DFT (r2SCAN) predicts that MgPd₂Sn₂ in P3m1, No. 156 has a magnetization M of 0.00 μ_B/atom.
DFT (r2SCAN) predicts that K₄HfO₄ in C2/c, No. 15 has a magnetization M of 0.00 μ_B/atom.
DFT-PBEsol gives RbK4BH4 in Pmmn a magnetization M of 0.00 μ_B/atom.
DFT (r2SCAN) gives RbHg₂ in Imma, No. 74 a magnetization M of 0.00 μ_B/atom.